Mo2CoB2 (Immm), +1% biaxial strain in the (001) plane by DFT-r2SCAN => lowest optical phonon at the zone centre (negative if imaginary) 212.7 cm⁻¹